{"formula": "substitutional P at the Al site of the Σ5 (210)[001] symmetric tilt grain boundary in CsCl-type RuAl", "case": "Al substitutional site, 3.5 Å off the boundary plane, 1 solute/1.19 nm²", "xc": "DFT-r2SCAN", "remark": "not checked against measurements", "segregation energy from a substitutional site in bulk RuAl (negative if bound) [eV]": 0.24}